First-principles data

At the MS2 level, lead replacing gallium (Pb_Ga) (site 3 of 3) in AlGa5As3Sb3 (R3, No. 146) (1 in 10) (remark: doubtful: it includes the strain energy of another functional's geometry) shows an energy of substitution of 1.60 eV.
At the DFT-PBEsol level, AlSc3InYN6 (Cm, No. 8) shows a volumetric mass density of 5.382 g/cm^3, an average nearest-neighbor distance ⟨dNN⟩ of 2.164 Å, an a-axis length of 10.46 Å, a length of lattice vector b of 3.183 Å, a c lattice constant of 9.219 Å and a lattice angle β of the conventional cell of 115.3 °.
According to DFT (LDA), the (111) surface of cubic Ag2O (Pn-3m) (5.6 Å film) has a calculated band gap of 0.65 eV. In experiments on bulk Ag2O (Pn-3m), the band gap is 1.35 eV (approximate).
At the DFT (LDA) level, a nanosheet of 3R-molybdenum disulfide (2 layers) shows a hole effective mass mh* harmonically averaged over directions of 0.882 m₀.